According to r²SCAN on HSE06 geometries, a N_i-Ta_Hf pair in monoclinic HfO2 (charge -3, spin 1/2, about C1 symmetry, nucleus: O with 1 Ta at 2.00 Å and 2 Hf at 2.03 Å, 2.0 Å from the atom with the most spin) (remark: in a test radical the isotropic part was over 25% off the all-electron value) has an isotropic hyperfine parameter a for ¹⁷O of -4.56 MHz and a ¹⁷O anisotropic hfi parameter (A∥ − a)/2 of -3.49 MHz.